First-principles data

Within r²SCAN+U, Zr2MoO6 [P-1] is found to have an E_f of -3.17 eV/atom.
Within r²SCAN+rVV10, YAl3Se6 [P1] is found to have an E_f of -1.28 eV/atom.
Cu2ZnGe2 [P63/mmc] was studied in DFT-r2SCAN, where its E_f equals 0.10 eV/atom.
Ni2ZnB2 [Cmmm] was studied in DFT-r2SCAN, where its E_f equals -0.17 eV/atom.
Ga2CrO5 [C2/c] was studied in r²SCAN+U, where its E_f equals -2.07 eV/atom.
Within r²SCAN+rVV10, CoHfS3 [P4/mmm] is found to have an E_f of -0.96 eV/atom.
RhVS4 [P-3m1] was studied in r²SCAN+rVV10, where its E_f equals -0.64 eV/atom.
Within r²SCAN+U+rVV10, Bi2Fe2O5 [Ima2] is found to have an E_f of -1.32 eV/atom.
Cs4Mn3(AsF6)F9 [P21/m] was studied in r²SCAN+U, where its E_f equals -2.86 eV/atom.
Within DFT-r2SCAN, AgAlTi2O6 [Pm] is found to have an E_f of -2.82 eV/atom.
Nb4Si3 [I4/mcm] was studied in DFT-r2SCAN, where its E_f equals -0.66 eV/atom.
Within DFT-r2SCAN, CsSr4YAs4 [Pmn21] is found to have an E_f of -1.21 eV/atom.